GGA-PBEsol run on trigonal HfSiO4 [P321] finished: effective mass of electrons = 0.66 m0
GGA-PBEsol run on alpha-V2O5, +0.5% biaxial strain in the (100) plane finished: effective mass of electrons = 2.71 m0
MS2 run on SnSSe, 2D sheet finished: effective mass of electrons = 0.35 m0
WC run on hexagonal KScSiO4 [P6_3], on the lattice of KAlSiO4 finished: effective mass of electrons = 0.57 m0
GGA-PBEsol run on trigonal SnSi5C6 [P31m] finished: effective mass of electrons = 0.38 m0
GGA-PBEsol run on trigonal Sc5AlN6 [P31m] finished: effective mass of electrons = 0.42 m0
r²SCAN run on ordered W0.5Mo0.5S2, 2D sheet finished: effective mass of electrons = 0.37 m0
r²SCAN run on cubic KCaZrNbO6 [F-43m] finished: effective mass of electrons = 0.51 m0
GGA-PBE run on trigonal NaLiSO [P3m1] (remark: doubtful: the gap is so narrow that the bands may be inverted) finished: effective mass of electrons = 0.55 m0
GLLB-SC run on monoclinic ordered Sn0.25Ge0.75Se [Pm], -3.6% uniaxial strain along [010] (remark: doubtful: the result may have an error that comes from the set-up or the analysis) finished: effective mass of electrons = 0.50 m0
GGA-PBE run on clinopyroxene MgGeO3 [C2/c], +1.5% uniaxial strain along [001] finished: effective mass of electrons = 0.35 m0
GGA-PBE run on HfZr3S8 [P1], -2.4% uniaxial strain along [100], other dimensions held finished: effective mass of electrons = 0.62 m0